DFT results

orthorhombic PtNiY2 (Pmc2_1) by DFT-r2SCAN → shortest Ni–Pt bond length 2.66 Å, shortest Y–Ni bond length 2.90 Å, shortest Y–Pt bond length 2.92 Å
monoclinic V3ZrO9 (Cc) by r2SCAN+U → elastic stiffness constant C44 16.3 GPa, elastic stiffness constant C55 33.5 GPa, elastic stiffness constant C66 33.9 GPa, elastic stiffness constant C15 -6.4 GPa, elastic stiffness constant C25 5.3 GPa, elastic stiffness constant C35 9.8 GPa
monoclinic Pt3Si4 (C2/m) by DFT-r2SCAN → plasma energy 6.27 eV, rms Fermi velocity ⟨v_F²⟩^(1/2) 9.05 ×10⁵ m/s, ρλ 11.7 ×10⁻¹⁶ Ω m², minimum unscreened plasma frequency 4.91 eV, plasma frequency along the direction where it is highest 6.91 eV, resistivity–mean free path product along the best axis 9.83 ×10⁻¹⁶ Ω m²
Sr2Co12P7 (P-6) by DFT-r2SCAN → (ρλ)_max (worst transport axis) 97.6 ×10⁻¹⁶ Ω m², transport spin polarization Pt 42 %
tetragonal Pt2Pd6Mg (P4_2/mnm) by DFT-r2SCAN → ε2^inter(3 eV) 11, ε2^inter(5 eV) 5.1
orthorhombic GaCo2Ca2C (Immm) by DFT-r2SCAN (remark: metallic, and in good metals electrons carry most of the heat) → bulk-to-shear modulus ratio 2.13, vl 5.41 km s⁻¹, transverse speed of sound 2.91 km s⁻¹, Debye velocity 3.25 km s⁻¹, ΘD 370 K, amorphous limit of the lattice thermal conductivity 0.92 W m-1 K-1
NH4MgBr3 (P63) by r2SCAN+rVV10 shifted to the HSE06 gap → zero-frequency electronic refractive index 1.74, electronic contribution to the dielectric constant 3.03, real refractive index (589 nm) 1.77, Δn (long-wavelength limit) 0.022, birefringence (λ = 589 nm) 0.025, Abbe value 38
K2SnF4 (Fdd2) by DFT-r2SCAN → VB1–VB2 splitting 1.56 eV
monoclinic Au5Ag6Sb (C2/m) by DFT-r2SCAN → average QTAIM atomic volume of Ag 16.7 Å3, average QTAIM atomic volume of Au 19.2 Å3, average QTAIM atomic volume of Sb 19.8 Å3
hexagonal SnMnTi (P6_3/mmc) by DFT-r2SCAN → volume-normalized absorption cross section of a small nanosphere in water (400–700 nm) 15 μm²/μm³, volume-normalized absorption cross section of a small nanosphere in water (700–1350 nm) 5.7 μm²/μm³
monoclinic TaTlOI4 (C2) by r2SCAN+rVV10 shifted to the HSE06 gap → theoretical offset of the absorption onset above the band gap 0.35 eV, direct absorption onset at α = 10 μm⁻¹ 2.15 eV, linear absorption coefficient (direct transitions, 589 nm) 6.2 per μm, ideal solar cell efficiency for a 0.5 μm thick absorber with direct absorption only 21.7 %
orthorhombic In4Ag4Sr3 (Immm) by DFT-r2SCAN → elastic stiffness constant C44 11.6 GPa, elastic stiffness constant C55 10.0 GPa, elastic stiffness constant C66 38.0 GPa
trigonal RuInBiO6 (P-31c) by DFT-r2SCAN → magnetic moment per atom 0.23 μB per atom
orthorhombic Al4RuCa (Pmma) by DFT-r2SCAN → volume-normalized absorption cross section of a small nanosphere in water (400–700 nm) 13 μm²/μm³, volume-normalized absorption cross section of a small nanosphere in water (700–1350 nm) 8.3 μm²/μm³
triclinic CuBaP2O7 (P-1) by DFT-r2SCAN → elastic stiffness constant C11 224 GPa, elastic stiffness constant C12 34.5 GPa, elastic stiffness constant C13 51.2 GPa, elastic stiffness constant C22 71.0 GPa, elastic stiffness constant C23 27.8 GPa, elastic stiffness constant C33 144 GPa
hexagonal RbGe3TaO9 (P-6c2) by DFT-r2SCAN → pressure coefficient of the band gap dE_g/dP 60.5 meV/GPa, theoretical V(dE_g/dV) -4.25 eV, theoretical hydrostatic deformation potential of the lowest direct gap (dE/d ln V) -4.65 eV, K 70.3 GPa